Task: estimate the r²SCAN result for oxygen vacancy near the a-Al₂O₃/a-SiO₂ interface (interface 1, depth 1.2 Å into a-Al₂O₃, 3 aluminum neighbors) (remark: one site in one model; shallow levels aren't counted; a nearby site is lower; a lower state of another sort isn't counted; includes a wider rearrangement of the stack; a lower structure may be missing).
Answer: stable charge with the Fermi level at the VBM of amorphous Al2O3 2 e and stable charge with the Fermi level at the CBM of amorphous Al2O3 0.00 e